First-principles data

tetragonal TaP (space group I4_1md) by DFT-HSE06 → calculated gap between filled and empty levels 0.100 eV